Simulation summary

## AlBr2I adsorbate on Al3Ti(110), Al-terminated
rev-vdW-DF2 results
nearest-neighbour Al_ads–Ti_surf distance: 2.71 Å
minimum Al-Al bond length between adsorbate and surface: 2.95 Å
nearest-neighbour Br_ads–Al_surf distance: 2.53 Å
Al-Br bond length of the adsorbed species: 2.56 Å
Al-I bond length of the adsorbed species: 2.61 Å

## Al(C2H5)Cl adsorbed on Al-terminated γ-TiAl(110)
rev-vdW-DF2 results
nearest-neighbour Al_ads–Ti_surf distance: 2.66 Å
minimum Al-Al bond length between adsorbate and surface: 2.87 Å
nearest-neighbour Cl_ads–Al_surf distance: 2.36 Å
Al-C bond length of the adsorbed species: 1.99 Å
max. C-H bond length (adsorbate): 1.11 Å
internal C-C bond length of the adsorbate: 1.54 Å